DFT results

An O atom (bonded to 1 In and 3 Zn; 3.70 Å from the defect) at an O vacancy (charge 0; the missing O was bonded to 2 Ga and 1 Zn; nearest metals Ga at 2.1 Å, Ga at 2.4 Å, Zn at 2.6 Å, In at 3.6 Å and In at 3.6 Å) in low-density amorphous InGaZnO₄ (4.75 g/cm³) was studied in LAK on r2SCAN geometries (remark: such values missed their lab check; a learned potential made the glass), where its oxygen-17 quadrupolar coupling C_Q equals 3.41 MHz.